Relaxed structures from a DFT study of the reaction N-SiH2Cl* + NH3 + NH3 → N-SiH2(NH2)* + NH3·HCl (co-reactant's ligand exchange; following N-H* + SiH2Cl2 → N-SiH2Cl* + HCl; the grafted Si is bonded to one NH of the surface) on β-Si3N4(0001) with 6.0 NH2 and 6.0 NH per nm²

They can include metastable forms and reference structures, such as a clean host or a free molecule. Learned potentials proposed many of the starting structures, and made any amorphous part.

A slab (H48N70Si46), relaxed in r2SCAN+rVV10 with the first 60 atoms held:
164
Lattice="13.1581 0 0 -6.5791 11.3953 0 0 0 27.5" pbc="T T F"
H 10.907 0.976 6
H 6.859 1.361 6
H 1.971 1.461 6
H 4.328 4.775 6
H 0.28 5.159 6
H 8.55 5.26 6
H -2.251 8.573 6
H 6.859 8.958 6
H 1.971 9.058 6
H 4.546 1.866 6.36
H -0.657 2.727 6.36
H 9.268 3.005 6.359
H -2.033 5.664 6.36
H 5.922 6.525 6.36
H 2.69 6.803 6.359
H 4.546 9.463 6.36
H -0.657 10.323 6.36
H -3.89 10.602 6.359
N 8.772 0 7.197
Si 10.487 0.212 7.197
Si 7.731 1.378 7.197
Si 1.52 2.207 7.197
N -0.203 2.392 7.197
N 4.609 2.426 7.197
N 8.752 2.779 7.197
N 2.193 3.798 7.197
Si 3.908 4.011 7.197
Si 1.152 5.177 7.197
Si 8.099 6.006 7.197
N -1.97 6.225 7.197
N 6.376 6.19 7.197
N 2.173 6.577 7.197
N -4.386 7.597 7.197
Si -2.672 7.809 7.197
Si 7.731 8.975 7.197
Si 1.52 9.804 7.197
N -0.203 9.989 7.197
N 4.609 10.023 7.197
N -4.406 10.375 7.197
N 4.386 0 8.649
N 10.985 1.02 8.649
N 1.97 1.372 8.649
N 6.782 1.406 8.649
Si 5.059 1.591 8.649
Si -1.152 2.42 8.649
Si 9.251 3.586 8.649
N -2.193 3.798 8.649
N 4.406 4.818 8.649
N 0.203 5.205 8.649
N 8.549 5.171 8.649
Si -1.52 5.39 8.649
Si 5.427 6.218 8.649
Si 2.672 7.384 8.649
N 4.386 7.597 8.649
N -2.173 8.617 8.649
N 1.97 8.969 8.649
N 6.782 9.003 8.649
Si 5.059 9.188 8.649
Si -1.152 10.017 8.649
Si -3.908 11.183 8.649
Si 10.493 0.2 10.104
Si 7.737 1.387 10.103
Si 1.504 2.208 10.103
N -0.221 2.392 10.097
N 4.618 2.413 10.095
N 8.76 2.79 10.093
N 2.192 3.798 10.131
Si 3.914 3.998 10.102
Si 1.16 5.19 10.102
Si 8.086 6.01 10.099
N -1.962 6.212 10.095
N 6.361 6.189 10.093
N 2.182 6.592 10.096
N -4.385 7.599 10.128
Si -2.665 7.798 10.102
Si 7.738 8.988 10.103
Si 1.505 9.802 10.106
N -0.219 9.989 10.094
N 4.618 10.01 10.096
N -4.4 10.39 10.095
N 2.193 11.393 10.134
Si 9.245 3.606 11.547
N 4.382 0.002 11.646
N 10.986 1.002 11.561
N 1.947 1.376 11.558
N 6.797 1.418 11.557
Si 5.077 1.586 11.557
Si -1.166 2.407 11.559
N 4.412 4.8 11.556
N 0.217 5.222 11.557
N 8.537 5.18 11.551
Si -1.503 5.387 11.556
Si 5.418 6.205 11.555
Si 2.672 7.403 11.556
N 4.39 7.597 11.649
N -2.168 8.6 11.555
N 1.947 8.971 11.565
N 6.798 9.012 11.557
Si 5.079 9.184 11.557
Si -1.167 10.009 11.553
Si -3.915 11.199 11.557
N -2.194 3.799 11.653
N -0.159 2.434 12.943
N 4.566 2.451 12.939
N 8.734 2.733 12.925
N 6.424 6.212 12.936
N -2.015 6.253 12.937
N 2.196 6.513 12.941
N -0.161 10.031 12.928
N 4.574 10.057 12.933
N -4.409 10.323 12.939
Si 10.474 0.223 13.031
Si 7.715 1.362 13.028
Si 1.537 2.207 13.022
Si 3.9 4.02 13.018
Si 1.149 5.159 13.017
Si 8.119 6.01 13.013
Si -2.678 7.828 13.021
Si 7.722 8.959 13.026
Si 1.528 9.809 13.032
N 8.77 0.003 13.194
N 2.195 3.796 13.182
N -4.381 7.596 13.182
H 4.159 1.818 13.626
H -0.471 3.152 13.598
H -2.415 5.619 13.627
H 2.984 6.408 13.584
H 6.091 6.9 13.612
H -3.657 10.288 13.627
H -0.518 10.683 13.625
H 9.418 2.833 13.664
H 4.274 9.434 13.679
H 1.885 7.938 14.323
N 6.74 1.31 14.439
N 2.095 1.374 14.428
N 4.333 4.933 14.42
N 0.144 5.096 14.424
N 8.662 5.17 14.432
N -2.232 8.726 14.426
N 1.977 8.943 14.447
N 6.738 8.856 14.434
N 10.987 0.969 14.501
H 11.885 1.433 14.489
H 1.77 0.427 14.563
H 6.062 2.032 14.624
H 8.233 4.274 14.615
H 5.308 5.156 14.554
H -0.504 5.862 14.552
H -1.25 8.915 14.573
H 6.04 9.545 14.665
H 10.315 1.471 15.062
H 7.145 0.911 15.273
H 2.024 1.909 15.283
H 3.898 4.629 15.279
H 0.654 4.911 15.277
H 8.643 5.745 15.264
H -2.681 8.427 15.281
H 7.197 8.51 15.264
H 4.341 10.735 15.875
Si 2.326 9.501 16.025
N 3.988 9.868 16.276
H 1.452 10.682 16.302
H 1.994 8.432 17.004
H 4.372 9.707 17.195

A slab (H48N70Si46), relaxed in r2SCAN+rVV10 with the first 60 atoms held:
164
Lattice="13.1581 0 0 -6.5791 11.3953 0 0 0 27.5" pbc="T T F"
H 10.907 0.976 6
H 6.859 1.361 6
H 1.971 1.461 6
H 4.328 4.775 6
H 0.28 5.159 6
H 8.55 5.26 6
H -2.251 8.573 6
H 6.859 8.958 6
H 1.971 9.058 6
H 4.546 1.866 6.36
H -0.657 2.727 6.36
H 9.268 3.005 6.359
H -2.033 5.664 6.36
H 5.922 6.525 6.36
H 2.69 6.803 6.359
H 4.546 9.463 6.36
H -0.657 10.323 6.36
H -3.89 10.602 6.359
N 8.772 0 7.197
Si 10.487 0.212 7.197
Si 7.731 1.378 7.197
Si 1.52 2.207 7.197
N -0.203 2.392 7.197
N 4.609 2.426 7.197
N 8.752 2.779 7.197
N 2.193 3.798 7.197
Si 3.908 4.011 7.197
Si 1.152 5.177 7.197
Si 8.099 6.006 7.197
N -1.97 6.225 7.197
N 6.376 6.19 7.197
N 2.173 6.577 7.197
N -4.386 7.597 7.197
Si -2.672 7.809 7.197
Si 7.731 8.975 7.197
Si 1.52 9.804 7.197
N -0.203 9.989 7.197
N 4.609 10.023 7.197
N -4.406 10.375 7.197
N 4.386 0 8.649
N 10.985 1.02 8.649
N 1.97 1.372 8.649
N 6.782 1.406 8.649
Si 5.059 1.591 8.649
Si -1.152 2.42 8.649
Si 9.251 3.586 8.649
N -2.193 3.798 8.649
N 4.406 4.818 8.649
N 0.203 5.205 8.649
N 8.549 5.171 8.649
Si -1.52 5.39 8.649
Si 5.427 6.218 8.649
Si 2.672 7.384 8.649
N 4.386 7.597 8.649
N -2.173 8.617 8.649
N 1.97 8.969 8.649
N 6.782 9.003 8.649
Si 5.059 9.188 8.649
Si -1.152 10.017 8.649
Si -3.908 11.183 8.649
N 8.772 -0.001 10.131
Si 10.492 0.201 10.103
Si 7.739 1.39 10.103
Si 1.505 2.209 10.102
N -0.22 2.392 10.095
N 4.62 2.415 10.095
N 8.76 2.792 10.095
N 2.194 3.799 10.133
Si 3.915 3.998 10.103
Si 1.159 5.189 10.102
Si 8.085 6.004 10.104
N -1.962 6.21 10.096
N 6.359 6.191 10.097
N 2.181 6.592 10.095
N -4.386 7.595 10.131
Si -2.664 7.796 10.102
Si 7.74 8.985 10.1
Si 1.506 9.803 10.107
N -0.219 9.988 10.091
N 4.618 10.01 10.095
N -4.4 10.388 10.092
Si -1.168 10.009 11.547
Si -3.909 11.202 11.548
N 4.385 0.003 11.634
N 10.991 0.998 11.559
N 1.949 1.374 11.555
N 6.799 1.419 11.559
Si 5.081 1.586 11.554
Si -1.165 2.406 11.557
Si 9.244 3.598 11.56
N 4.413 4.8 11.561
N 0.216 5.215 11.556
N 8.526 5.173 11.561
Si -1.505 5.383 11.557
Si 5.415 6.207 11.557
Si 2.665 7.405 11.555
N -2.17 8.599 11.555
N 1.945 8.975 11.567
N 6.798 9.015 11.557
Si 5.078 9.184 11.551
N 10.963 3.796 11.65
N 4.386 7.599 11.653
N -0.156 2.423 12.937
N 4.565 2.445 12.937
N 8.755 2.717 12.94
N -2.018 6.25 12.937
N 6.42 6.225 12.942
N 2.187 6.5 12.926
N -0.168 10.036 12.921
N 4.571 10.051 12.935
N -4.388 10.321 12.93
Si 10.476 0.228 13.027
Si 7.724 1.354 13.028
Si 1.537 2.201 13.021
Si 3.899 4.015 13.019
Si 1.146 5.147 13.017
Si 8.117 6.008 13.025
Si -2.676 7.825 13.022
Si 7.737 8.965 13.011
Si 1.518 9.811 13.04
N 2.196 3.788 13.186
N -4.385 7.598 13.188
N 2.198 11.386 13.193
H 4.157 1.81 13.622
H 9.51 2.674 13.624
H -0.496 3.098 13.621
H -2.43 5.618 13.623
H 2.931 6.477 13.621
H 6.064 6.876 13.637
H 4.248 9.4 13.642
H -3.628 10.272 13.607
H -0.522 10.684 13.622
H 1.509 7.943 14.262
N 10.925 1.131 14.426
N 6.728 1.282 14.434
N 2.097 1.367 14.427
N 0.152 5.096 14.427
N 8.672 5.173 14.43
N -2.233 8.724 14.428
N 1.848 8.889 14.449
N 6.752 8.973 14.447
H 1.805 0.408 14.548
H 11.902 1.355 14.546
N 4.359 4.887 14.452
H 5.354 5.046 14.55
H 6.07 2.028 14.599
H 8.375 4.217 14.558
H -0.522 5.837 14.559
H -1.252 8.926 14.57
H 6.204 9.819 14.555
H 10.509 0.799 15.285
H 7.201 0.996 15.279
H 2.016 1.89 15.287
H 3.994 4.446 15.288
H 0.64 4.883 15.286
H 8.618 5.699 15.29
H -2.664 8.402 15.283
H 7.307 8.819 15.281
H 5.003 8.215 15.43
H 4.049 6.925 15.77
N 4.169 7.919 15.93
Si 2.762 8.903 15.901
H 3.191 10.301 16.165
H 1.89 8.404 16.995

A slab (H48N70Si46), relaxed in r2SCAN+rVV10 with the first 60 atoms held:
164
Lattice="13.1581 0 0 -6.5791 11.3953 0 0 0 27.5" pbc="T T F"
H 10.907 0.976 6
H 6.859 1.361 6
H 1.971 1.461 6
H 4.328 4.775 6
H 0.28 5.159 6
H 8.55 5.26 6
H -2.251 8.573 6
H 6.859 8.958 6
H 1.971 9.058 6
H 4.546 1.866 6.36
H -0.657 2.727 6.36
H 9.268 3.005 6.359
H -2.033 5.664 6.36
H 5.922 6.525 6.36
H 2.69 6.803 6.359
H 4.546 9.463 6.36
H -0.657 10.323 6.36
H -3.89 10.602 6.359
N 8.772 0 7.197
Si 10.487 0.212 7.197
Si 7.731 1.378 7.197
Si 1.52 2.207 7.197
N -0.203 2.392 7.197
N 4.609 2.426 7.197
N 8.752 2.779 7.197
N 2.193 3.798 7.197
Si 3.908 4.011 7.197
Si 1.152 5.177 7.197
Si 8.099 6.006 7.197
N -1.97 6.225 7.197
N 6.376 6.19 7.197
N 2.173 6.577 7.197
N -4.386 7.597 7.197
Si -2.672 7.809 7.197
Si 7.731 8.975 7.197
Si 1.52 9.804 7.197
N -0.203 9.989 7.197
N 4.609 10.023 7.197
N -4.406 10.375 7.197
N 4.386 0 8.649
N 10.985 1.02 8.649
N 1.97 1.372 8.649
N 6.782 1.406 8.649
Si 5.059 1.591 8.649
Si -1.152 2.42 8.649
Si 9.251 3.586 8.649
N -2.193 3.798 8.649
N 4.406 4.818 8.649
N 0.203 5.205 8.649
N 8.549 5.171 8.649
Si -1.52 5.39 8.649
Si 5.427 6.218 8.649
Si 2.672 7.384 8.649
N 4.386 7.597 8.649
N -2.173 8.617 8.649
N 1.97 8.969 8.649
N 6.782 9.003 8.649
Si 5.059 9.188 8.649
Si -1.152 10.017 8.649
Si -3.908 11.183 8.649
N 8.772 -0.001 10.13
Si 10.492 0.201 10.103
Si 7.737 1.389 10.105
Si 1.505 2.208 10.102
N -0.22 2.391 10.095
N 4.62 2.412 10.097
N 8.758 2.793 10.094
N 2.193 3.798 10.13
Si 3.915 3.997 10.102
Si 1.159 5.189 10.102
Si 8.084 6.006 10.102
N -1.962 6.213 10.094
N 6.359 6.19 10.095
N 2.181 6.591 10.095
N 8.769 7.597 10.129
Si -2.669 7.797 10.1
Si 7.737 8.987 10.102
Si 1.508 9.805 10.102
N -0.218 9.988 10.096
N 4.617 10.011 10.095
N -4.4 10.389 10.095
Si -1.171 10.005 11.548
N 10.985 1.003 11.557
N 1.95 1.377 11.556
N 6.8 1.411 11.561
Si 5.081 1.585 11.558
Si -1.166 2.407 11.557
Si 9.245 3.602 11.555
N -2.194 3.799 11.647
N 4.411 4.802 11.556
N 0.215 5.22 11.556
N 8.533 5.178 11.556
Si -1.505 5.385 11.554
Si 5.417 6.207 11.557
Si 2.669 7.402 11.555
N -2.181 8.603 11.555
N 1.956 8.976 11.557
N 6.795 9.017 11.557
Si 5.075 9.187 11.556
Si -3.915 11.2 11.555
N 4.383 0 11.651
N 4.387 7.598 11.653
N -0.156 2.422 12.935
N 4.554 2.452 12.934
N 8.75 2.73 12.934
N 6.424 6.218 12.938
N -2.015 6.252 12.936
N 2.183 6.515 12.937
N -0.157 9.995 12.921
N 4.563 10.059 12.935
N -4.41 10.324 12.939
Si 10.473 0.237 13.027
Si 7.728 1.369 13.039
Si 1.537 2.209 13.019
Si 3.895 4.025 13.017
Si 1.142 5.158 13.019
Si 8.118 6.006 13.023
Si -2.683 7.821 13.018
Si 7.72 8.961 13.022
Si 1.535 9.802 13.026
N 2.192 3.798 13.184
N -4.388 7.6 13.187
N 2.188 11.387 13.2
H 4.145 1.824 13.625
H 9.491 2.703 13.634
H -0.501 3.091 13.622
H -2.43 5.62 13.62
H 2.956 6.437 13.599
H 6.081 6.893 13.621
H -3.665 10.308 13.632
H 4.222 9.424 13.65
H -0.628 10.376 13.73
N 10.911 1.154 14.42
N 2.096 1.376 14.43
N 4.336 4.929 14.423
N 0.144 5.096 14.428
N 8.681 5.178 14.43
H 1.767 7.946 14.376
N -2.222 8.699 14.444
N 1.972 8.939 14.448
N 6.721 8.892 14.431
N 6.853 1.517 14.519
H 6.177 2.272 14.495
H 1.755 0.436 14.571
H 11.891 1.351 14.556
H 8.371 4.23 14.586
H 5.315 5.138 14.559
H -0.53 5.836 14.56
H 6.077 9.649 14.604
H -1.239 8.709 14.683
H 6.389 0.699 14.892
H 10.476 0.844 15.279
H 2.028 1.919 15.279
H 3.902 4.616 15.28
H 0.638 4.889 15.285
H 8.647 5.721 15.281
H -2.764 8.436 15.257
H 7.199 8.618 15.278
Si 2.391 9.544 15.993
H 3.819 9.986 15.965
H 7.961 0.321 16.1
N 1.356 10.803 16.54
H 2.277 8.441 16.983
H 1.191 10.892 17.531

A slab (ClH52N71Si46), relaxed in r2SCAN+rVV10 with the first 60 atoms held:
170
Lattice="13.1581 0 0 -6.5791 11.3953 0 0 0 25" pbc="T T F"
H 10.907 0.976 6
H 6.859 1.361 6
H 1.971 1.461 6
H 4.328 4.775 6
H 0.28 5.159 6
H 8.55 5.26 6
H -2.251 8.573 6
H 6.859 8.958 6
H 1.971 9.058 6
H 4.546 1.866 6.36
H -0.657 2.727 6.36
H 9.268 3.005 6.359
H -2.033 5.664 6.36
H 5.922 6.525 6.36
H 2.69 6.803 6.359
H 4.546 9.463 6.36
H -0.657 10.323 6.36
H -3.89 10.602 6.359
N 8.772 0 7.197
Si 10.487 0.212 7.197
Si 7.731 1.378 7.197
Si 1.52 2.207 7.197
N -0.203 2.392 7.197
N 4.609 2.426 7.197
N 8.752 2.779 7.197
N 2.193 3.798 7.197
Si 3.908 4.011 7.197
Si 1.152 5.177 7.197
Si 8.099 6.006 7.197
N -1.97 6.225 7.197
N 6.376 6.19 7.197
N 2.173 6.577 7.197
N -4.386 7.597 7.197
Si -2.672 7.809 7.197
Si 7.731 8.975 7.197
Si 1.52 9.804 7.197
N -0.203 9.989 7.197
N 4.609 10.023 7.197
N -4.406 10.375 7.197
N 4.386 0 8.649
N 10.985 1.02 8.649
N 1.97 1.372 8.649
N 6.782 1.406 8.649
Si 5.059 1.591 8.649
Si -1.152 2.42 8.649
Si 9.251 3.586 8.649
N -2.193 3.798 8.649
N 4.406 4.818 8.649
N 0.203 5.205 8.649
N 8.549 5.171 8.649
Si -1.52 5.39 8.649
Si 5.427 6.218 8.649
Si 2.672 7.384 8.649
N 4.386 7.597 8.649
N -2.173 8.617 8.649
N 1.97 8.969 8.649
N 6.782 9.003 8.649
Si 5.059 9.188 8.649
Si -1.152 10.017 8.649
Si -3.908 11.183 8.649
Si 10.492 0.2 10.105
Si 7.738 1.388 10.106
Si 1.504 2.208 10.102
N -0.219 2.388 10.092
N 4.619 2.413 10.098
N 8.757 2.792 10.09
N 2.193 3.798 10.132
Si 3.914 3.997 10.103
Si 1.16 5.19 10.101
Si 8.084 6.007 10.102
N -1.961 6.215 10.092
N 6.359 6.191 10.096
N 2.182 6.592 10.095
N -4.387 7.598 10.131
Si -2.667 7.798 10.102
Si 7.737 8.988 10.103
Si 1.506 9.805 10.102
N -0.221 9.987 10.1
N 4.617 10.008 10.095
N -4.398 10.39 10.097
N 2.193 11.392 10.128
Si -1.172 2.402 11.548
Si 9.249 3.604 11.545
Si -1.504 5.378 11.545
N 10.986 0.996 11.558
N 1.951 1.377 11.559
N 6.805 1.416 11.564
Si 5.087 1.587 11.558
N -2.193 3.797 11.626
N 4.406 4.803 11.558
N 0.217 5.227 11.555
N 8.529 5.177 11.555
Si 5.414 6.207 11.556
Si 2.668 7.404 11.554
N -2.173 8.599 11.563
N 1.941 8.974 11.563
N 6.797 9.019 11.56
Si 5.075 9.191 11.558
Si -1.168 10.007 11.558
Si -3.91 11.203 11.556
N 4.386 0.002 11.651
N 4.386 7.601 11.653
N -0.158 2.444 12.916
N 4.556 2.454 12.928
N 8.774 2.737 12.927
N -2.029 6.23 12.926
N 6.42 6.22 12.939
N 2.193 6.509 12.939
N -0.167 10.019 12.945
N 4.561 10.061 12.935
N -4.404 10.324 12.941
Si 10.476 0.244 13.047
Si 7.735 1.389 13.048
Si 1.527 2.217 13.013
Si 3.896 4.02 13.02
Si 1.14 5.156 13.019
Si 8.114 6.002 13.021
Si -2.684 7.802 13.014
Si 7.724 8.961 13.024
Si 1.529 9.828 13.021
N 8.764 0.004 13.192
N 2.192 3.799 13.188
N 8.77 7.596 13.189
H 9.532 2.693 13.608
H -0.516 3.093 13.614
H -2.444 5.597 13.608
H 2.982 6.401 13.579
H 6.079 6.896 13.621
H -3.676 10.325 13.65
H 4.309 1.835 13.693
H 4.227 9.423 13.651
H -0.605 10.509 13.719
H 1.806 7.9 14.214
N 10.925 1.134 14.426
N 4.337 4.924 14.425
N 0.143 5.107 14.427
N 8.672 5.172 14.431
N 1.978 8.892 14.406
N 6.726 8.906 14.436
H 1.555 0.457 14.549
N 1.979 1.374 14.466
N 6.886 1.601 14.523
H 6.341 2.457 14.498
H -0.539 5.843 14.543
N -2.191 8.618 14.47
H 11.887 1.383 14.581
H 8.386 4.211 14.557
H 5.314 5.144 14.559
H -1.188 8.667 14.614
H 6.097 9.681 14.594
H 6.251 0.889 14.893
H 10.364 1.132 15.277
H 1.742 1.927 15.282
H 3.904 4.615 15.284
H 0.641 4.93 15.289
H 8.59 5.698 15.29
H -2.62 8.189 15.282
H 7.222 8.664 15.283
H 3.691 0.581 15.417
H -2.201 10.489 15.447
N 4.545 0.076 15.654
Si 2.305 9.267 16.018
H 8.264 1.689 16.125
H 3.278 10.364 16.166
H 4.708 0.161 16.65
H 2.746 8.036 16.714
N 9.042 1.673 16.792
H 9.166 2.618 17.136
Cl 0.615 9.897 17.078
H 8.741 1.11 17.579

A slab (ClH52N71Si46), relaxed in r2SCAN+rVV10 with the first 60 atoms held:
170
Lattice="13.1581 0 0 -6.5791 11.3953 0 0 0 25" pbc="T T F"
H 10.907 0.976 6
H 6.859 1.361 6
H 1.971 1.461 6
H 4.328 4.775 6
H 0.28 5.159 6
H 8.55 5.26 6
H -2.251 8.573 6
H 6.859 8.958 6
H 1.971 9.058 6
H 4.546 1.866 6.36
H -0.657 2.727 6.36
H 9.268 3.005 6.359
H -2.033 5.664 6.36
H 5.922 6.525 6.36
H 2.69 6.803 6.359
H 4.546 9.463 6.36
H -0.657 10.323 6.36
H -3.89 10.602 6.359
N 8.772 0 7.197
Si 10.487 0.212 7.197
Si 7.731 1.378 7.197
Si 1.52 2.207 7.197
N -0.203 2.392 7.197
N 4.609 2.426 7.197
N 8.752 2.779 7.197
N 2.193 3.798 7.197
Si 3.908 4.011 7.197
Si 1.152 5.177 7.197
Si 8.099 6.006 7.197
N -1.97 6.225 7.197
N 6.376 6.19 7.197
N 2.173 6.577 7.197
N -4.386 7.597 7.197
Si -2.672 7.809 7.197
Si 7.731 8.975 7.197
Si 1.52 9.804 7.197
N -0.203 9.989 7.197
N 4.609 10.023 7.197
N -4.406 10.375 7.197
N 4.386 0 8.649
N 10.985 1.02 8.649
N 1.97 1.372 8.649
N 6.782 1.406 8.649
Si 5.059 1.591 8.649
Si -1.152 2.42 8.649
Si 9.251 3.586 8.649
N -2.193 3.798 8.649
N 4.406 4.818 8.649
N 0.203 5.205 8.649
N 8.549 5.171 8.649
Si -1.52 5.39 8.649
Si 5.427 6.218 8.649
Si 2.672 7.384 8.649
N 4.386 7.597 8.649
N -2.173 8.617 8.649
N 1.97 8.969 8.649
N 6.782 9.003 8.649
Si 5.059 9.188 8.649
Si -1.152 10.017 8.649
Si -3.908 11.183 8.649
N 8.771 0.001 10.133
Si 10.494 0.202 10.108
Si 7.737 1.392 10.106
Si 1.504 2.209 10.101
N -0.221 2.391 10.096
N 4.619 2.412 10.096
N 8.759 2.794 10.095
N 2.194 3.799 10.134
Si 3.916 3.998 10.103
Si 1.158 5.189 10.102
Si 8.086 6.008 10.101
N -1.961 6.212 10.095
N 6.36 6.19 10.095
N 2.181 6.591 10.095
N -4.388 7.598 10.128
Si -2.667 7.797 10.101
Si 7.737 8.988 10.103
Si 1.508 9.807 10.1
N -0.217 9.988 10.094
N 4.614 10.009 10.094
N -4.399 10.39 10.094
Si -1.168 10.003 11.548
N 4.386 0 11.649
N 10.988 0.997 11.564
N 1.954 1.378 11.554
N 6.799 1.425 11.564
Si 5.08 1.585 11.557
Si -1.168 2.403 11.56
Si 9.247 3.606 11.554
N -2.192 3.799 11.649
N 4.415 4.8 11.558
N 0.218 5.226 11.559
N 8.535 5.18 11.555
Si -1.504 5.386 11.557
Si 5.419 6.208 11.557
Si 2.671 7.4 11.553
N 4.387 7.597 11.649
N -2.173 8.6 11.552
N 1.95 8.973 11.558
N 6.793 9.018 11.556
Si 5.074 9.187 11.554
Si -3.913 11.2 11.553
N -0.149 2.432 12.931
N 4.551 2.444 12.94
N 8.748 2.737 12.934
N 6.424 6.224 12.938
N -2.014 6.255 12.939
N 2.191 6.517 12.944
N -0.156 10.008 12.923
N 4.555 10.054 12.93
N -4.403 10.324 12.934
Si 7.725 1.375 13.041
Si 1.54 2.214 13.013
Si 3.902 4.024 13.019
Si 1.144 5.159 13.021
Si 8.119 6.014 13.019
Si -2.682 7.827 13.02
Si 7.719 8.964 13.023
Si 1.538 9.825 13.009
Si 10.482 0.238 13.053
N 8.768 0.005 13.2
N 2.198 3.801 13.186
N -4.386 7.603 13.172
H 4.097 1.813 13.601
H 9.483 2.735 13.638
H -0.495 3.099 13.619
H -2.424 5.624 13.628
H 2.982 6.409 13.583
H 6.086 6.896 13.627
H -3.64 10.274 13.607
H 4.236 9.421 13.657
H -0.588 10.52 13.683
H 1.811 7.922 14.268
N 2.099 1.365 14.419
N 4.34 4.934 14.421
N 0.148 5.1 14.43
N 8.667 5.185 14.438
N -2.243 8.72 14.432
N 1.979 8.92 14.424
N 6.736 8.91 14.444
H 1.736 0.426 14.523
N 10.953 1.074 14.451
N 6.824 1.469 14.504
H 5.984 2.031 14.488
H 11.9 1.389 14.577
H 8.292 4.257 14.586
H 5.319 5.14 14.558
H -0.524 5.843 14.561
H 6.099 9.686 14.573
H -1.265 8.799 14.669
H 6.715 0.654 15.09
H 10.349 1.244 15.25
H 2.008 1.891 15.278
H 3.907 4.619 15.278
H 0.643 4.896 15.287
H 8.584 5.747 15.276
H -2.792 8.488 15.251
H 7.293 8.774 15.281
H 8.247 2.134 16.011
Si 2.073 9.422 16.032
H -3.55 10.444 16.073
H 2.979 10.566 16.234
N 9.072 2.207 16.61
H 9.332 3.186 16.657
N -4.146 9.969 16.745
Cl 0.222 10.101 16.782
H 2.416 8.27 16.895
H -4.935 10.584 16.914
H 8.79 1.928 17.542
H -3.62 9.936 17.612
